Simulation summary

## MoO2Cl2 on the 2×1 reconstructed Si(100) surface terminated by one Br per dimer atom, adsorbed without dissociation, 0.85/nm²
r²SCAN+rVV10 results
remark: not checked against measurements; at best metastable, as a reacted form is lower in r2SCAN+rVV10
binding energy to the surface (negative if bound): -0.34 eV

## 4H-SiC [P63mc], Ti on Si's site next to a vacancy of C, in its lowest form at each charge
r2SCAN results
remark: not checked against measurements
V_rel (q = +2, EF = VBM): 1.8 Å^3
relaxation volume (charge state +2, electron reservoir at the CBM): 2.5 Å^3
gradient of formation energy against tensile biaxial strain, (001) plane, charge +2, p-type limit (EF at VBM): -160 meV/%
lowest slope of formation energy vs. tensile strain among defect orientations, uniaxial stress along [100], charge +2, Fermi level at the valence band maximum: -81 meV/%
max. dE_f/dε over orientations (uniaxial stress ∥ [100], tensile ε > 0, q = +2, EF = E_VBM): -31 meV/%

## short-circuited W(110)/HfO2(001)/W(110) capacitor with a polar Pca2_1 film, 8 cation planes thick, bcc W strained to fit the film, abrupt single-domain model, polarization counted from cubic fluorite, with 1 O added for each outermost cation at its top interface, at the bottom electrode
r²SCAN+rVV10 results
remark: this method missed its lab check; includes any change in the interface's bonding
ΔφBn on switching P from pointing toward the electrode to pointing away from it: -0.56 eV
effective screening length of the metal–ferroelectric interface: -0.044 Å

## reaction SiH2Cl2* → SiHCl2* + H* on Si-terminated tetragonal WSi2(112) precovered with 4.0 N(CH3)2 per nm², periodic surface cell of 1.24 square nanometres
optB88-vdW//rev-vdW-DF2 results
remark: not checked against measurements
ΔE_rxn (species adsorbed separately): -0.58 eV

## α-quartz SiO2(10-10) with 7.6 vicinal silanols per 100 Å², etch step (*O)SiF3 + HF(g) → *OH + SiF4(g) (HF breaking the last Si-O back bond, with a neighbouring group of the surface as the proton's relay; once the site has reacted with 2 HF), lateral cell size: 1.31 nm²
RPBE//r²SCAN+rVV10 results
remark: not checked against measurements; other bonds change too
reaction energy ΔEr (free reactants → free products): -0.45 eV
ΔE (separated reactants → adsorbed products): -0.19 eV

## amorphous Si3N4 terminated with 4.3 F atoms and 4.3 NH groups per nm², etch step (*N)2(*NH)SiF + HF(g) + H2O(g) → (*N)(*NH)SiF2 + *NH + H2O(g) (HF breaking the Si-N back bond (to *N), with H2O as the proton's relay), attack on the 1.80 Å bond of the Si with pre-reaction bonds to F (1.59 Å) and N (1.69, 1.80, 1.84 Å), in a cell of 1.16 nm²
r²SCAN+rVV10 results
remark: not checked against measurements; a better way to the gas may need less; a ligand bridges two atoms, which the equation doesn't show; its edge-sharing tetrahedra may be unusually reactive; one patch of a glass that a learned potential made; one site of one small amorphous model; the surface is metastable, as it has a lower form
energy required to desorb the volatile reaction product: 0.54 eV

## alpha-quartz GeO2 [P3121], Si on Ge's site, charge 0, C2 symmetry, local vibrational mode: the 3rd highest of 10
r2SCAN results
remark: its lab check passed, but had no case like this; may lie within the host's longitudinal optical band
²⁸Si→³⁰Si isotope shift of the harmonic frequency for the defect's Si atom: -7.0 cm-1

## baddeleyite (zirconia), Si-Cl pair (Si_{Zr}–Cl_{O}), charge 0, spin 1/2, on the O site with 3 Zr at a mean 2.09 Å, about C1 symmetry, nucleus: Cl with 1 Si at 2.35 Å, 2 Zr at 2.54 Å and 1 O at 2.70 Å, part of the defect, 2.54 Å from the atom with the most spin
DD-PBE0 on HSE06 geometries results
remark: this charge is never the stable one
³⁵Cl NQCC: -20.7 MHz
integrated spin magnetization in the atom's Voronoi volume: 0.009 electrons

## β-gallium oxide, Li-F pair (Li_{Ga}–F_{O}), charge +2, spin 3/2, on the Ga site with 4 O at a mean 1.84 Å and the O site with 4 Ga at a mean 2.01 Å, about Cs symmetry, nucleus: Ga with 4 O at 1.82 to 1.89 Å, 3.55 Å from the atom with the most spin, mean of 2 alike
r²SCAN on HSE06 geometries results
remark: the ground state is unsure; the isotropic part lacks core polarization; in a test radical the isotropic part was over 25% off the all-electron value
Fermi contact term for ⁶⁹Ga: -26.3 MHz
axial hyperfine coupling constant b of ⁶⁹Ga (with A∥ = a + 2b): 0.44 MHz

## Si dangling bond (backed by two O and one Si) with Al in place of the Si near the interface of SiO2 on Si0.75Ge0.25(110) strained to Si, in the amorphous SiO2, 1.4 Å away from interface 1
HSE06 results
remark: one site in one model; a hybrid's energy for a metal is a doubtful reference; not checked against measurements
passivation reaction energy (negative if exothermic) exchanging atoms with fcc Al and Si (Fermi level at mid-gap of Si0.75Ge0.25): -1.51 eV

## clean NiAl(110), C atom (bonded to 2 H, N and C) of intact adsorbed EtNH2, adsorbed at an areal density of 1.08/nm²
r²SCAN ΔSCF on r²SCAN+rVV10 geometries results
remark: not checked against measurements; the hole is probably overscreened in this small cell
core-level C 1s binding-energy shift (relative to C bonded to 2 H, N and C in gaseous EtNH2, after adding the adsorbate-free surface's work function): -0.39 eV
final-state (screening) part of the C 1s shift (relative to C bonded to 2 H, N and C in gaseous EtNH2, after adding the adsorbate-free surface's work function): -2.20 eV

## In vacancy close to the interface between Al2O3 and the In-terminated InP(001) surface, 9.4 Å into the InP from interface 2, the lower cation-terminated (001) face of InP against Al2O3, at a site bonded to 4 P
HSE06 results
remark: one site in one model; a metastable level; the defect moves or rebonds away from this site; this method missed its lab check
E(0/-1) − EV, with EV of amorphous Al2O3: 2.53 eV
energy from the 0/-1 transition level up to the amorphous Al2O3 CBM: 2.91 eV
-1/-2 trap level above the InP valence band edge: 0.84 eV
Ec − E(-1/-2), InP: 0.48 eV
E(-1/-2) − EV, with EV of amorphous Al2O3: 2.06 eV
energy from the -1/-2 transition level up to the amorphous Al2O3 CBM: 3.37 eV

## zirconium substituting for aluminum at the (211) twin boundary in θ-CuAl2, substituted for the most compressed Al atom, one solute atom per 0.74 nm² of grain boundary
r2SCAN results
remark: not checked against measurements
bulk-to-segregation-site energy difference for the solute, substitutional in bulk CuAl2 as reference (negative = exothermic segregation): 0.57 eV

## gas-phase ligand exchange Co(acac)2 + SiH(CH3)3 → CoH(acac) + Si(CH3)3(OC(CH3)(CHC(CH3)(O))), acac: acetylacetonate
ωB97M-V//ωB97X-D3(BJ) results
ratio of the Eckart tunneling-corrected to the uncorrected rate constant for the highest TS at 100 °C: 1
ratio of the Eckart tunneling-corrected to the uncorrected rate constant for the highest TS at 200 °C: 1
ratio of the Eckart tunneling-corrected to the uncorrected rate constant for the highest TS at 300 °C: 1
ratio of the Eckart tunneling-corrected to the uncorrected rate constant for the highest TS at 400 °C: 1

## the aqueous cleavage of the Ga-O bond of GaF2(H2O)-OGa(OH)2(H2O) (a cluster model of Ga2O3) by acid hydrolysis with H3O⁺, 3 further explicit waters, etchant at 1 mol/L, hydrolysis
ωB97M-V/SMD//B3LYP-D4 results
remark: this method missed its lab check; includes the metal's uptake of water; the metal may hold too few waters; forms with a further bridge, which can be much lower, were left out
free energy of the pre-reaction complex with respect to the isolated reactants at 25 °C: -35.5 kJ mol⁻¹
ΔG of the product complex vs. separated reactants (25 °C): -25.2 kJ mol⁻¹

## regular Sn-Al bond with added 2 F near the interface of amorphous Al2O3 on SnO(001), 0.7 angstroms inside the SnO from interface 1
HISS results
remark: one site in one model; not checked against measurements
defect passivation energy with a reservoir of F2 molecules and a mid-gap Fermi level in SnO (negative for an exothermic reaction): -7.30 eV
passivation reaction energy (negative if exothermic) from 2 HF, releasing H2 (Fermi level at mid-gap of SnO): -1.22 eV

## acid hydrolysis of the Si–O bond in the SiO2 cluster model Si(OSiH3)(OH)2-OSiH3 by aqueous H3O⁺, no explicit water beyond the model, etchant concentration 1 mol·L⁻¹, associative mechanism
PBE0-D3(BJ)/SMD//B3LYP-D4 results
remark: this method missed its lab check; the change with temperature is unreliable; with so few waters the barrier may be far off
log10 of the pseudo-first-order Eyring rate constant per bond in s⁻¹ at 80 °C and 1 mol/L etchant: 0.3
log10 of the pseudo-first-order Eyring rate constant per bond in s⁻¹ at 160 °C and 1 mol/L etchant: 1.7

## B substituting for Si near the interface of nitrided SiO2 with 4H-SiC(11-20), site 1.9 Å into 4H-SiC from slab interface 1
HSE06 results
remark: one site in one model; this method missed its lab check
trap energy ET − EV for the +1/0 transition, with EV of 4H-SiC: 0.20 eV
trap energy ET − EV for the 0/-1 transition, with EV of 4H-SiC: 0.67 eV

## amorphous In-Ga-O with In:Ga = 2:1, O atom (bonded to 3 In and 1 Ga; 3.72 Å from the defect) at interstitial H (charge +1; as a hydroxyl; nearest metals In at 2.5 Å, In at 2.7 Å, Ga at 2.7 Å, In at 2.7 Å and In at 2.9 Å)
r2SCAN results
remark: not checked against measurements; a learned potential made the glass; without the cell's charged background, about 0.2 eV higher per unit of positive charge; with the core hole its sign may differ
O 1s BE shift (initial state only) vs. mean O BE of the defect-free film: 0.42 eV
O 1s binding energy shift without final-state effects, relative to the same atom in the absence of the defect: 0.10 eV

## aluminum antimonide [F-43m, No. 216], Cl on the Sb site, 1×10²⁰ cm⁻³ neutral defects, chlorine relaxed off-site into a vacancy–interstitial-like configuration
r²SCAN + T-matrix and Boltzmann transport results
remark: this method missed its lab check
relative lowering of the 300 K lattice thermal conductivity: 74 %
excess thermal resistivity at 300 K: 44 m K/kW

## Mo(110)-(2×1)-O (θ = 1/2, 3-fold hollow sites), C atom (bonded to H and 2 C; one of 5 alike) of intact adsorbed benzaldehyde, adsorbed at an areal density of 0.89/nm²
PBEsol ΔSCF on r²SCAN+rVV10 geometries results
remark: not checked against measurements
core-level C 1s binding-energy shift (relative to C bonded to H and 2 C in gaseous benzaldehyde, a mean over 5 such atoms, after adding the adsorbate-free surface's work function): -1.72 eV

## the gas-phase dissociative ionization e⁻ + PH(NEtMe)2 → PH(NEtMe) + NEtMe⁺ (rearranged) + 2 e⁻
B2GP-PLYP-D3(BJ)//ωB97X-D3(BJ) results
remark: not checked against measurements
minimum energy thermochemically required for the reaction at 0 K: 7.97 eV

## cubic diamond (carbon), Ir at a substitutional site, charge 0, spin 1/2, about C3v symmetry, nucleus: Ir with 12 C at 1.84 to 2.58 Å, part of the defect and with the most spin
HSE06 results
remark: transition-metal guests' couplings missed their lab check; much of the isotropic part may be the PAW potential's error; the PAW potential made test molecules' isotropic parts too large; the orbital term is left out, and may be large; the isotropic part lacks core polarization; in a test radical the isotropic part was over 25% off the all-electron value
smallest-magnitude principal value of the ¹⁹³Ir hyperfine tensor: -50.0 MHz
¹⁹³Ir A-tensor principal component (middle by magnitude): -50.0 MHz
iridium-193 hyperfine tensor eigenvalue with the largest absolute value: 109 MHz

## Al3Ni2 [P-3m1, No. 164], Mn diffusion by exchange with a vacancy, substituting for Al, as a complex with a vacant Al site
PBEsol on r²SCAN geometries results
remark: not checked against measurements; an upper bound; activation energies built on it missed their lab check
migration energy in the (001) plane: 0.71 eV
upper bound on the migration barrier for three-dimensional diffusion: 1.05 eV
peak energy of the highest impurity–vacancy exchange step, measured from the most strongly bound impurity–vacancy pair: 0.71 eV